crystal  symmetry  theory  average volume per atom [Å3/atom]
Ti2GeO6  P42/mnm  r2SCAN  10.1
Hg2CdSeS2  Cmc21  HSE06+D3  25.8